{"formula": "ordered In0.5Ga0.5Sb", "sg": "Cm, #8", "case": "R3m order", "xc": "GGA-PBEsol", "E − E(P1 ordering) [meV/atom]": 8.739}